Computed values

Calculations on 119Sn Mössbauer spectroscopy of rhombohedral Bi3 La8 Sn1 Te4 (No. 166) with r2SCAN+rVV10 yield a tin isomer shift referenced to SnO2 or CaSnO3 of 1.95 mm/s, a quadrupole splitting (QS) at the Sn site of -0.12 mm/s, a main component Vzz of the EFG tensor at Sn of 1.42 ×10²¹ V/m² and a quadrupole asymmetry parameter for tin of 0.00. With DFT-r2SCAN, we obtain for B2 ScAg an unscreened Drude plasma frequency ħω_p of 5.38 eV, a lowest volume plasmon energy Ep of 3.92 eV, a transparency bandwidth above the plasmon resonance of 0.00 eV, a plasmonic figure of merit −ε′/ε″ at 633 nm of 0.31, a solar-weighted absorptance of an optically thick sample of 42 % and a light transmittance τv of a 10 nm layer of 52 %. Calculations on cubic TbH2 with DFT-r2SCAN yield a real permittivity ε′ at 633 nm of 3.4 and an imaginary part of the dielectric constant at a wavelength of 633 nm of 0.40. With r2SCAN+rVV10, we obtain for monoclinic Nd1 Pa1 Se4 (No. 12) a valence-band density-of-states effective mass of 0.68 mₑ, a Nv at 300 K of 1.4e+19 cm^-3 and an energy separation between the two highest valence bands of 0.65 eV. Calculations on monoclinic Ag2 Ca1 F8 (No. 15) with r2SCAN shifted to the HSE06 gap yield an E_onset (direct absorption, α = 1/μm) of 3.57 eV, a computed onset energy in excess of the band gap Eg of 0.07 eV, an E_onset (direct absorption, α = 10/μm) of 3.70 eV, a direct absorption coefficient at 589 nm of 0.00 per μm and a maximum theoretical PV efficiency for a 0.5-micrometer-thick absorber (direct absorption only) of 1.0 %. With r2SCAN+rVV10, we obtain for monoclinic O4 Pt1 S1 (No. 9) an electron effective mass along b of 0.91 mₑ and an electron effective mass along the a axis of 0.91 mₑ. With r2SCAN+rVV10, we obtain for monoclinic As4 S3 Se2 (No. 15) an average As Bader charge of 0.63 e, an average Se Bader charge of -0.35 e and an average S Bader charge of -0.60 e. With DFT-r2SCAN, we obtain for CaGaGe (C2/m) an absorptive part of the interband relative permittivity at 3 eV of 23 and an absorptive part of the interband relative permittivity at 5 eV of 6.1. With DFT-r2SCAN, we obtain for tetragonal Au2 Ca3 Sn1 (No. 123) a CIELAB lightness of 81, a colour parameter a* of 9, a colour coordinate b* of 11 and a CIELAB chroma C* of 14. With r2SCAN+rVV10, we obtain for triclinic C20H14MnO10 (No. 2) a net magnetic moment μ of 0.11 μB/atom. Calculations on WMoO6 (R3m) with r2SCAN+SOC yield a valence-band spin splitting of 0.00 meV and a conduction-band spin splitting of 160 meV. Calculations on monoclinic C1 Rh1 V3 (No. 12) with DFT-r2SCAN yield a net magnetic moment μ of 0.00 μB/atom.